Computed values

r²SCAN+rVV10 run on ordered Hg0.5Cd0.5S [R3m] finished: K/G = 4.31, longitudinal sound velocity v_L = 3.64 km s⁻¹, shear wave velocity = 1.53 km s⁻¹, v_m = 1.73 km s⁻¹, Debye temperature θ_D = 176 K, κ_L,min = 0.43 W m⁻¹ K⁻¹
DFT (r2SCAN) run on Ba2Sc2O5 [C2/c] finished: K/G = 2.40, longitudinal sound velocity v_L = 4.69 km s⁻¹, shear wave velocity = 2.43 km s⁻¹, v_m = 2.72 km s⁻¹, Debye temperature θ_D = 311 K, κ_L,min = 0.78 W m⁻¹ K⁻¹
DFT (r2SCAN) run on CsSr(N3)3 [C2/c] finished: K/G = 1.75, longitudinal sound velocity v_L = 3.95 km s⁻¹, shear wave velocity = 2.25 km s⁻¹, v_m = 2.50 km s⁻¹, Debye temperature θ_D = 291 K, κ_L,min = 0.72 W m⁻¹ K⁻¹
DFT (r2SCAN) run on Mo3Cr3Ga2 [R32] (remark: metallic, and in good metals electrons carry most of the heat) finished: K/G = 1.46, longitudinal sound velocity v_L = 5.99 km s⁻¹, shear wave velocity = 3.58 km s⁻¹, v_m = 3.96 km s⁻¹, Debye temperature θ_D = 492 K, κ_L,min = 1.3 W m⁻¹ K⁻¹